DFT results

We ran GGA-PBEsol on tetragonal ordered Al0.5In0.375Ga0.125 (P4/mmm, tetragonal) and found that its volume is 20 Å³/atom.
When In2O3 (Pbcn) (+3% biaxial strain in the (010) plane) is calculated with HSE, the longest distance from O to its first shell of neighbours is 2.367 Å and the strain normal to the (010) plane is -2.526 %.